DFT results

## UO2F2 in R-3m, sheet, 3 layers
r²SCAN results
E_vac − E_CBM: 6.4 eV